{"formula": "potassium scandium hafnium oxide (KScHf2O6)", "sg": "C2/m, no. 12", "xc": "DFT (PBE)", "CBM effective mass [m0]": 0.55}
{"formula": "6H-SiC", "case": "starting from P63mc structure 2", "xc": "DFT (PBE)", "remark": "doubtful: it includes the strain energy of another functional's geometry", "relative energy E_rel vs. the P63mc (form 1) polymorph [meV/atom]": -0.01}
{"formula": "CPb3", "sg": "P-4m2, no. 115", "xc": "DFT (LDA)", "DOS near E_F (about ±0.2 eV) [states/eV per atom]": 0.556}
{"formula": "ScAs2S4I", "sg": "P4/mmm, no. 123", "case": "same cell size and shape as ScSb2S4I", "xc": "DFT (PBEsol)", "DOS near E_F (about ±0.2 eV) [states/eV per atom]": 0.472}
{"formula": "zirconium tantalum carbide (ZrTaC2)", "sg": "R-3m, no. 166", "xc": "revPBE", "volume [Å³ per atom]": 12.1}
{"formula": "wurtzite GaP", "sg": "P63mc, no. 186", "case": "+2.4% strain applied along the [11-20] axis", "xc": "DFT (LDA)", "remark": "doubtful", "CBM effective mass [m0]": 0.17, "experiment": "GaP (F-43m): electron mass 0.25 m_e (n-type, cyclotron mass, B along [100], pulsed-field cyclotron resonance)"}
{"formula": "Sn2CS", "sg": "P63/mmc, no. 194", "xc": "optB86b-vdW", "calculated bandgap [eV]": 0.00}
{"formula": "Cd4S3Se", "sg": "P3m1, no. 156", "case": "under 4 GPa", "xc": "PET-OMat-S (machine-learned potential)", "volume [Å³ per atom]": 25.3}
{"formula": "iron gallium selenide (FeGa2Se4)", "sg": "I-42m, no. 121", "xc": "DFT (PBEsol)", "total magnetic moment per atom [μB per atom]": 0.00}
{"formula": "hafnium selenide (HfSe2)", "case": "atomically thin sheet, ΔL/L_0 = +2.4% along the in-plane direction orthogonal to a shortest lattice vector, other dimensions clamped", "xc": "DFT (LDA)", "lowest zone-center optical phonon frequency (negative if imaginary) [1/cm]": 95.06}
{"formula": "rock-salt AgCl", "sg": "Fm-3m", "case": "+0.8% uniaxial strain along [001]", "xc": "B3PW91", "calculated bandgap [eV]": 2.21, "experiment": "unstrained AgCl (Fm-3m): band gap 3.2 eV (indirect)"}
{"formula": "AgZn2OH3", "sg": "P4/mmm", "xc": "MACE-MPA-0 (machine-learned potential)", "bulk modulus B_0 [GPa]": 76}